Formula & Case & Functional & Remark & ΔE_ads for the molecularly adsorbed state (negative = stable) [eV] \\
\hline
H-terminated Si0.5Ge0.5(100)-(2×1) (one H per dimer atom) & (dimethylamino)trimethylsilane adsorbed, 1.22 nm² cell & HSE06-D3(BJ)//r2SCAN+rVV10 & not checked against measurements; one random arrangement of the alloy & -0.59 \\
a-TiO2 (4.1 OH/nm²) & tricarbonyl(2,3-dimethylbutadiene)ruthenium adsorbed, 1.46 nm² cell & ωB97M-V//r2SCAN+rVV10 & not checked against measurements; its electronic state is in doubt; one patch of a glass that a learned potential made & -1.06 \\
a-HfO2 (6.7 OH/nm²) & tetrakis(dimethylamido)hafnium adsorbed on a full inhibitor layer of hexamethyldisilazane (bound by SiMe3(NHSiMe3) + H* → SiC3H9* + SiC3H11N; 2.5 per nm²), less one molecule per cell,, 1.19 nm² cell & rev-vdW-DF2//r2SCAN+rVV10 & not checked against measurements; one patch of a glass that a learned potential made & -0.91 \\
a-SiO2 (4.1 OH/nm²) & octylphosphonic acid adsorbed, 2.90 nm² cell & HSE06-D3(BJ)//r2SCAN+rVV10 & not checked against measurements; one patch of a glass that a learned potential made; the slab has a lower form & -1.92 \\
hydroxylated monoclinic ZrO2 (-111) surface with a bridging OH density of 4.5 nm⁻² & bis(ethylcyclopentadienyl)ruthenium adsorbed on a full inhibitor layer of acetic acid (bound by AcOH + OH* → C2H3O2* + H2O; 4.5 per nm²), less one molecule per cell,, 1.33 nm² cell & ωB97M-V//r2SCAN+rVV10 & not checked against measurements & -1.33 \\
NH2/NH-terminated amorphous Si3N4 (4.3 NH2/nm², 4.3 NH/nm²) & HfCl4 adsorbed on a full inhibitor layer of butylamine (bound by BuNH2 → C4H11N*; 1.7 per nm²), less one molecule per cell,, 1.16 nm² cell & rev-vdW-DF2//r2SCAN+rVV10 & not checked against measurements; one patch of a glass that a learned potential made; the slab has a lower form & -2.43 \\
TiN(111), with a full layer of O in the places of the next N, and H on one O in three, carrying the product of O-H* + MoO2Cl2 → O-MoO2Cl* + HCl & H2 adsorbed, 0.93 nm² cell & RPBE//r2SCAN+rVV10 & not checked against measurements; includes a surface proton's move & 0.35 \\
Mo(110) (clean surface) & GaCl3 adsorbed on a full inhibitor layer of aniline (bound by aniline → C6H6N* + ½ H2; 2.6 per nm²), less one molecule per cell,, 1.54 nm² cell & rev-vdW-DF2//r2SCAN+rVV10 & not checked against measurements & -1.52 \\